{"formula": "gaseous OsI2⁺", "case": "sextet, cation of: osmium diiodide", "xc": "ωB97M-V//ωB97X-D3(BJ)", "remark": "the doublet is spin-contaminated, so the true gap may differ much", "electronic energy of the doublet state relative to the sextet state [eV]": 0.63}
{"formula": "gaseous MoCp", "case": "name: (cyclopentadienyl)molybdenum", "xc": "ωB97M-V//ωB97X-D3(BJ)", "electronic energy of the doublet state relative to the sextet state [eV]": 0.22, "electronic energy of the quartet relative to the sextet [eV]": 0.32}
{"formula": "gaseous Mo(CO)2⁺", "case": "sextet, cation of: dicarbonylmolybdenum", "xc": "ωB97M-V//ωB97X-D3(BJ)", "remark": "the doublet is spin-contaminated, so the true gap may differ much", "electronic energy of the doublet state relative to the sextet state [eV]": 0.65}